[DFT-r2SCAN] carborundum in F-43m, cubic, Ga substituting for Si at an undissociated screw dislocation, Burgers vector 1/2⟨110⟩, line along ⟨110⟩, core structure: glide set, reconstructed with a double period, one defect per 12.3 Å of line (remark: this method missed its lab check in Si): dislocation binding energy of the defect with charge -1, positive if attractive = 0.57 eV, dislocation binding energy of the defect with charge 0, positive if attractive = 1.14 eV
[dielectric-dependent r2SCAN hybrid on r2SCAN geometries] GaAs in F-43m, Ni on Ga's site at the Ga core of the 90° Shockley partial, Burgers vector 1/6⟨112⟩, line along ⟨110⟩, glide plane (111), core structure: glide set, with the double-period reconstruction, one defect per 16.0 Å of line (remark: the same calculation in r2SCAN missed its lab check in Si): defect–dislocation binding energy at midgap E_F, q = 0 at the core and q = -1 in the bulk, positive for attraction = 0.51 eV
[dielectric-dependent r2SCAN hybrid on r2SCAN geometries] elemental silicon in Fd-3m, cubic, Fe substituting for Si at an undissociated 60° dislocation, Burgers vector 1/2⟨110⟩, line along ⟨110⟩, glide plane (111), core structure: glide set, with a 5/7 ring and its core atoms paired along the line, one defect per 15.4 Å of line (remark: the same calculation in r2SCAN missed its lab check): defect–dislocation binding energy at midgap E_F, q = 0 at the core and q = -1 in the bulk, positive for attraction = 1.43 eV